Computed values

crystal, space group, system, method, remark, result
baddeleyite-type hafnia, -, "Mg replacing Hf, charge state -2", hybrid DFT (HSE06), -, d(Mg–O) for the 7th nearest O atom 2.48 Å; bond-stretching force constant k between Mg and its 7th closest O atom -1.7 eV/Å²
single P-for-Zr substitution 4.3 Å under the terminating Si plane of ZrSi2(021), -, "axes c < a < b, P relaxes off the site", BEEF-vdW on rescaled rev-vdW-DF2 geometries, "the same calculation in rev-vdW-DF2 missed its lab check on pure metals; reference state: metastable, as a structure with a displaced host atom lies lower", energy of the impurity at this site relative to the same kind of site 4.6 Å deep (negative means more stable here) 0.14 eV
polar orthorhombic (Pca21) HfO2 with In on 6.25% of the cation sites and compensating vacancies on 1.56% of the O sites, -, "(001) film at 0% biaxial strain, one quasi-random Hf30In2O63 cell, single domain, axis 1 the long one and 3 along the polarization as counted from fluorite", DFT (r2SCAN), not checked against measurements, "effective piezoelectric coefficient d33,f of a clamped film along the film normal -2.68 pm/V"
SrTiO3 perovskite, -, "(111) film at +1% biaxial strain, space group Cc, pseudocubic axes a ≤ b ≤ c", DFT (LDA), "the same calculation in r2SCAN+rVV10 missed its lab check; functionals disagree on how polar it is; the cell is polar, so this may be a frozen ferroelectric's response; r2SCAN+rVV10 missed a lab check of how strain shifts anatase's soft mode; omits the quantum motion that keeps real SrTiO3 non-polar", soft TO mode frequency for E ∥ a 30 1/cm; ω_soft (E ∥ b) 30 1/cm; soft TO mode frequency for E ∥ c 30 1/cm; soft-mode dielectric strength normalised to the sum over all polar phonons (E ∥ a) 0.68; soft-mode fraction of the ionic dielectric constant along b 0.13; soft-mode fraction of the ionic dielectric constant along c 0.13
gas-phase reaction e + CHI3 → CI3 + H⁺ + 2e, -, -, ωB97M-V//ωB97X-D3(BJ), -, reaction threshold energy from thermochemistry at 0 K 17.35 eV
single titanium atom on the ruthenium (0001) surface covered by a full monolayer of hydrogen at fcc hollow sites, -, -, r2SCAN+rVV10, this method missed its lab check on metal adatoms, atomic adsorption energy with respect to the isolated atom (negative means binding) -4.923 eV
gaseous SnF, -, name: tin monofluoride, ωB97X-D3(BJ), -, R_Sn–F 1.950 Å
zirconium trialuminide, Pm-3m, Zr self-interstitial, RPBE + dilute-defect thermodynamics, not checked against measurements, effective E_f of the defect in stoichiometric material at low T 3.27 eV
Nb(CH3)3Cl2_ads → Nb(CH3)3Cl_ads + Cl_ads on silicon-terminated NbSi2(10-12), -, -, RPBE//rev-vdW-DF2, "the barrier may be too low, as DFT didn't follow the whole path", TS energy vs. gas-phase reactant 0.60 eV
wurtzite-type Zn0.67Mg0.33O containing Sn at 2.08% of cation sites and charge-balancing cation vacancies at 2.08% of cation sites, -, "single-domain, fully relaxed Zn30Mg16SnO48 supercell, one special quasi-random structure", hybrid DFT (HSE06), "the same calculation in r2SCAN+rVV10 missed its lab check; uncertain, as one strain is very soft; linear only in small strains", piezoelectric strain constant d31 -8.0 pm/V; piezoelectric strain constant d15 -8.2 pm/V
amorphous In-Ga-Zn oxide (In:Ga:Zn = 1:3:6), -, "In atom (bonded to 5 O; 3.59 Å from the defect) at an O vacancy (charge +2; the missing O was bonded to 2 In, 1 Ga and 1 Zn; nearest metals In at 2.0 Å, Zn at 2.2 Å, Ga at 2.3 Å, In at 2.7 Å and Zn at 3.3 Å)", DFT (r2SCAN), "such values missed their lab check, which had only other elements; a learned potential made the glass; includes a lasting rearrangement of the glass", indium-115 quadrupolar coupling C_Q 276 MHz; quadrupolar asymmetry parameter ηQ 0.39
"beryllium- and zirconium-codoped wurtzite AlN, with 4.17% and 4.17% of cation sites occupied, respectively", -, "0 GPa, Al44Be2Zr2N48 quasirandom supercell, single configuration", r2SCAN+rVV10, -, effective coordination number around N 4.0; mean bond length at N sites 1.893 Å
rutile tin dioxide, -, "Mg replacing Sn, most favourable atomic arrangement for each defect charge", hybrid DFT (HSE06), not checked against measurements, "relaxation volume at charge -1, Fermi level at the top of the valence band 2.0 Å^3; Ω_rel for q = -1 with EF at the conduction-band minimum -6.8 Å^3"
indium phosphide, -, Sr replacing In, hybrid DFT (HSE06), a charge may not be stable; not checked against measurements, emission bandwidth at room temperature for electron capture by a center of charge 0 0.33 eV
gas-phase reaction InH2(NHtBu) → InH2(NH2) + Me2C=CH2, -, -, transition-state theory on r2SCAN-D4//PBE0-D3(BJ), not checked against measurements, log10 of the high-pressure-limit rate constant in s⁻¹ at 200 °C -15.2; log10 of the high-pressure-limit rate constant in s⁻¹ at 300 °C -10.2; log10 of the high-pressure-limit rate constant in s⁻¹ at 400 °C -6.6
amorphous 4:1:1 indium-gallium-zinc oxide, -, "O atom (neighbours In at 2.03 Å (which has 5 O), In at 2.09 Å (5 O), In at 2.19 Å (6 O); 2.68 Å from the defect) at an O vacancy (charge +2; the missing O was bonded to 3 In and 1 Ga; nearest metals Ga at 2.1 Å, In at 2.5 Å, In at 2.5 Å, In at 2.6 Å and Zn at 2.8 Å)", r2SCAN with half a core hole, such values missed their lab check; a learned potential made the glass, "O K-edge XANES onset shift (same atom, with defect minus without) -0.62 eV; defect-induced shift of the same atom's O K-edge absorption centroid -0.24 eV"
IrAl intermetallic, Pm-3m, "suspended (110)-oriented film, 1.06 nm in thickness,, slab of 5 atomic layers, ordered Cl adlayer (7.9 atoms/nm²) on the top surface, 300 K, transport along [1-10]", PBEsol + non-self-consistent spin-orbit coupling on rescaled r2SCAN geometries, not checked against measurements; the adsorbed atoms are so close that they probably repel and overlap, ballistic conductance per unit width G/W 4.75 G₀/nm; ballistic conductance per unit area 0.348 ×10¹⁵ S/m²; per-area ballistic conductance ratio (G/A)/(G/A)_bulk 1.14; fraction of bulk conductivity at the same constant scattering time 0.756; ballistic conductance normalised by that of the bare film for the same transport direction 0.914
CHOH* → COH* + H* on Si/Ti-terminated Ti5Si3(0001), -, -, r2SCAN+rVV10//rev-vdW-DF2, "the same calculation in rev-vdW-DF2 missed its lab check; run without spin, with rev-vdW-DF2's change with spin added; the program warned about an electronic state; the saddle is mainly another motion than the bond's breaking", "forward barrier Ea,fwd, referenced to the adsorbed reactant 0.92 eV"
AlN(0001) with θ(NH2) = 0.75 and θ(NH3) = 0.25 per top-layer Al atom, -, "MoF6 adsorbed, surface cell area 1.00 nm², p = 10 Pa", transition-state theory on r2SCAN+rVV10, not checked against measurements; includes a surface proton's move; the polar slab has an unscreened field, "log10 of the equilibrium fractional coverage of the molecular (non-dissociated) precursor state at 250 °C, ignoring its reactions -1.4"
anatase TiO2 with 4 Sn for Ti in 8 formula units, -, "one quasi-random cell, stress-free, space group P2221, the ideal anatase cell's axes a ≤ b, single domain at 0 K and fixed strain", DFT (LDA), the same calculation in r2SCAN+rVV10 missed its lab check, large-signal permittivity along b over ±1 MV/cm 41.4; field-induced polarization along b at 1 MV/cm 3.58 μC/cm2; energy storage density at 1 MV/cm along b 1.70 J/cm³
an isolated pair of neutral As and Ag atoms, -, "lowest electronic state found, relative to the separate atoms", scalar-relativistic ωB97M-V, not checked against measurements, interatomic potential at 0.8 Å 449.7 eV; interatomic potential at 0.9 Å 282.7 eV; interatomic potential at 1 Å 175.6 eV; interatomic potential at 1.1 Å 108.5 eV; interatomic potential at 1.2 Å 67.64 eV; interatomic potential at 1.3 Å 42.33 eV
diamond cubic Si, Fd-3m, "As on Si's site next to a vacancy of Si, charge 0, spin 1/2, about Cs symmetry, nucleus: Si with 3 Si at 2.34 Å, with the most spin", DD-PBE0 on HSE06 geometries, the isotropic part lacks core polarization, isotropic hyperfine interaction with the ²⁹Si nucleus -275 MHz; axial component b of the ²⁹Si hyperfine tensor (A∥ = a + 2b) -52.2 MHz
titanium disilicide, Fddd, V_Ti–C complex, RPBE on rescaled r2SCAN geometries, not checked against measurements, log10 of the vacancy concentration per host atom required to trap 50% of the C at 100 °C -8.1; log10 of the vacancy concentration per host atom required to trap 50% of the C at 400 °C -4.8; log10 of the vacancy concentration per host atom required to trap 50% of the C at 800 °C -3.3
gaseous PtCl(CO)2⁻, -, "singlet, anion of: dicarbonylchloroplatinum", ωB97X-D3(BJ), -, R_Pt–Cl 2.459 Å; platinum–carbon distance (centre to ligand) 1.873 Å; angle C-Pt-C 127 degrees; narrowest C–Pt–Cl angle 116 degrees; ∠(C–Pt–Cl)_max 117 degrees
anatase TiO2 with 2 N for O and 1 O vacancy in 8 formula units, -, "lowest arrangement found, stress-free, space group C2/m, the ideal anatase cell's axes a ≤ b", PBEsol on r2SCAN+rVV10 geometries, not checked against measurements, average Born effective charge of N along the a axis -0.83 e; mean Born charge of nitrogen in the b direction -5.53 e; mean Z*cc(N) -3.37 e
β-silicon nitride, -, "Mn replacing Si, charge 0, spin 3/2, about Cs symmetry, nucleus: Mn with 4 N at 1.80 to 1.85 Å, part of the defect and with the most spin", DD-PBE0 on HSE06 geometries, not checked against measurements, ⁵⁵Mn NQCC (eQV_zz/h) -85.6 MHz
"Al0.75Sc0.25N:Ca (layered hexagonal, planarity enforced, Ca = 6.25% of cations, compensating V_N = 2.08% of N sites)", -, "0 GPa, Al33Sc12Ca3N47 quasirandom supercell, single configuration", r2SCAN+rVV10, not checked against measurements, unit-cell parameter a 3.441 Å; c-axis length 4.298 Å
aqueous reaction Si(OH)3(C≡CH) + HF → C2H2 + SiF(OH)3, -, "purely implicit solvation in pure water, undissociated molecules at 1 M", ωB97M-V/C-PCM//B3LYP-D4, checked against only a few measurements, ΔG_rxn at 25 °C -104.7 kJ/mol
the gas-phase silylation Rh(hfac)(CO)2 + Si2H6 → Rh(SiH3)(CO)2 + SiH3OC(CF3)(CHC(CF3)(O)), -, hfac: hexafluoroacetylacetonate, ωB97X-D3(BJ), -, Rh–O interatomic distance for the bond that reacts in the first reactant 2.05 Å; first-reactant Mayer bond order for the Rh–O bond that undergoes reaction 0.74; Hirshfeld charge of Rh in the first reactant 0.25 e; d(Si–Si) of the reacting bond in the second reactant 2.33 Å; Si–Si Mayer BO (reacting bond of reactant 2) 0.95; Hirshfeld stockholder charge on the Si atom where the second reactant reacts 0.2 e
amorphous InGaZnO4 of low density (5.53 g/cm³), -, "O atom (bonded to 1 In, 1 Ga and 1 Zn; 3.77 Å from the defect) at an O vacancy (charge +2; the missing O was bonded to 3 In and 1 Ga; nearest metals Ga at 2.1 Å, In at 2.4 Å, In at 2.4 Å, In at 2.6 Å and In at 3.1 Å)", HSE06 on r2SCAN geometries, such values missed their lab check; a learned potential made the glass, ¹⁷O C_Q 5.71 MHz
bare α-Al2O3(0001), -, "reaction MoCl5 → MoCl4* + Cl* (dissociative adsorption), 1.37 nm² cell", RPBE//r2SCAN+rVV10, not checked against measurements, "adsorption energy before reaction (negative if bound) -1.97 eV; energy change from the separated reactants to the product, at the best site located -1.71 eV"
clean (010) facet of β-Ga2O3, -, "ligand transfer O* + SiF4 → O-SiF3* + F*, which hands F to a top Ga atom (originally bonded to 3 O), surface area of 1.37 nm² per cell", transition-state theory on rev-vdW-DF2//r2SCAN+rVV10, "not checked against measurements; a higher saddle may lie on the way; the saddle covers only a later part of the step; the surface is metastable, as it has a lower form", log10 of the rate constant (s⁻¹) from the adsorbed state at 150 °C 11.3; log10 of the rate constant (s⁻¹) from the adsorbed state at 250 °C 11.6; log10 of the rate constant (s⁻¹) from the adsorbed state at 350 °C 11.8